homogeneous gas reaction in which YCl3 and Al(C2H5)3 swap ligands to yield Y(C2H5)Cl2 and Al(C2H5)2Cl
functional: collision-limit rate theory on r2SCAN-D4//ωB97X-D3(BJ)
remark: not checked against measurements; no saddle was found, and the real rate may be far lower; the pair may be trapped as a complex
log10 of an upper bound on the rate constant in cm³ molecule⁻¹ s⁻¹ (100 °C, high-pressure limit): -15.1
log10 of an upper bound on the rate constant in cm³ molecule⁻¹ s⁻¹ (200 °C, high-pressure limit): -13.7
log10 of an upper bound on the rate constant in cm³ molecule⁻¹ s⁻¹ (300 °C, high-pressure limit): -12.8
log10 of an upper bound on the rate constant in cm³ molecule⁻¹ s⁻¹ (400 °C, high-pressure limit): -12.1

the gas-phase protolysis RhCl3 + CH3CH2OH → Rh(CH3CH2O)Cl2 + HCl
functional: collision-limit rate theory on PBE0-D3(BJ)//ωB97X-D3(BJ)
remark: the same calculation in ωB97M-V missed its lab check on rates; no saddle was found, and the real rate may be far lower; a ground state's spin is unsure
log10 of an upper bound on the rate constant in cm³ molecule⁻¹ s⁻¹ (100 °C, high-pressure limit): -11.6
log10 of an upper bound on the rate constant in cm³ molecule⁻¹ s⁻¹ (200 °C, high-pressure limit): -11.3
log10 of an upper bound on the rate constant in cm³ molecule⁻¹ s⁻¹ (300 °C, high-pressure limit): -11.1
log10 of an upper bound on the rate constant in cm³ molecule⁻¹ s⁻¹ (400 °C, high-pressure limit): -11.0